First-principles data

Task: estimate the r²SCAN result for a neutral P monovacancy (V(P)) (site 1 of 5) in In3Al3P5Sb [Cm] (simulation box of 36 atoms).
Answer: mean radial displacement of the defect's first coordination shell (positive outward) -0.048 Å and maximum host-atom displacement 0.471 Å